First-principles data

| crystal | case | functional | remark | Ru Bader charge (ground state) [e] | QTAIM charge of Ru in the presence of the core hole, including the hole's charge [e] | spread of the Ru 3d5/2 initial-state shifts across like atoms (highest minus lowest) [eV] |
|---|---|---|---|---|---|---|
| (2×2)-O_hcp/Ru(0001) at θ_O = 0.25 | surface Ru atom (bonded to 9 Ru, and to Cl of the adsorbate; 1.2 Å below the adsorbate-free surface's top heavy atom; one of 2 alike) beside reacted SiMe3Cl (split into C3H9Si (on O) and Cl (on Ru)), θ = 0.99 nm⁻² | r²SCAN on r²SCAN+rVV10 geometries | other products may be lower | 0.10 | -0.19 | 0.12 |